Calculated properties

According to HSE06 ΔSCF on r²SCAN+rVV10 geometries, a surface Hf atom (bonded to 6 O, and to O of the adsorbate; 3.2 Å below the adsorbate-free surface's top heavy atom) beside reacted MeSO3H (split into CH3O3S (on Hf) and H (on O)) on a-HfO2 (6.7 OH/nm²) (adsorbed at an areal density of 0.84/nm²) (remark: its lab check passed, but had no case like this; one small patch, and a learned potential made the glass; its calibration, in a metal, may not carry over; other products may be lower; less sure for a transition metal in a compound) has a Hf 4f7/2 binding energy (referenced to the vacuum level of the adsorbate-free surface, calibrated to one measured line) of 20.86 eV.